{"formula": "PtCo3Fe3Mn", "sg": "Pmm2, orthorhombic", "case": "+1.6% biaxial strain parallel to (010)", "xc": "MACE-MPA-0 (machine-learned potential)", "elastic strain energy [meV atom⁻¹]": 6.235, "average in-plane stress (σ_xx + σ_yy)/2 (tensile > 0) [GPa]": 4.881}
{"formula": "Mn7Ni", "sg": "Pmmm", "case": "+3% biaxial strain in the (001) plane", "xc": "SevenNet-0 (machine-learned potential)", "elastic strain energy [meV atom⁻¹]": 5.393, "average in-plane stress (σ_xx + σ_yy)/2 (tensile > 0) [GPa]": 2.447}
{"formula": "Hg3PbSSe3", "sg": "P3m1, trigonal", "case": "-1.5% biaxial strain parallel to (0001)", "xc": "vdW-DF", "elastic strain energy [meV atom⁻¹]": 2.782, "average in-plane stress (σ_xx + σ_yy)/2 (tensile > 0) [GPa]": -0.885}
{"formula": "TaLaBa2O6", "sg": "C2/m, monoclinic", "case": "-0.5% axial strain in the [100] direction", "xc": "r2SCAN meta-GGA", "elastic strain energy [meV atom⁻¹]": 0.245, "applied uniaxial stress (σ > 0 for tension) [GPa]": -0.810}
{"formula": "GeSb6S10", "sg": "R-3m, rhombohedral", "case": "+1.5% biaxial strain parallel to (0001)", "xc": "r2SCAN+rVV10", "elastic strain energy [meV atom⁻¹]": 3.746, "average in-plane stress (σ_xx + σ_yy)/2 (tensile > 0) [GPa]": 1.697}
{"formula": "HfWMn4", "sg": "F-43m", "case": "+4.5% uniaxial strain along [111]", "xc": "PET-OMAD-S (machine-learned potential)", "elastic strain energy [meV atom⁻¹]": 12.39, "applied uniaxial stress (σ > 0 for tension) [GPa]": 7.094}
{"formula": "Sn4CuAg4Au", "sg": "Pm, monoclinic", "case": "+2% biaxial strain parallel to (001)", "xc": "DFT (PBEsol)", "elastic strain energy [meV atom⁻¹]": 3.890, "average in-plane stress (σ_xx + σ_yy)/2 (tensile > 0) [GPa]": 1.472}
{"formula": "ordered IrRh2Al1.5Ga1.5", "sg": "Pmmm, orthorhombic", "case": "+2.4% strain along [100], no Poisson relaxation", "xc": "HSE06 hybrid DFT", "elastic strain energy [meV atom⁻¹]": 8.361, "applied uniaxial stress (σ > 0 for tension) [GPa]": 7.432}